When KRb2Bi (F-43m) is calculated with PET-MAD-S 1.6 (machine-learned potential) (remark: doubtful: the cell and its end members may not have kept one structure), the energy of mixing from Rb3Bi and K3Bi in the Fm-3m structure is -8.052 meV/atom.